First-principles data

- β-silicon nitride, Ga incorporated on the Si sublattice (Ga_{Si}), direction-averaged, q = -1, n_def = 1e20 cm⁻³, carrier-phonon scattering not included: r2SCAN + T-matrix and Boltzmann transport (remark: this method missed its lab check on dopants that give free carriers; the defect's scattering is probably a little low; this method makes the pure crystal's conductivity far too high) additional thermal resistivity at 300 K 5.8 m K/kW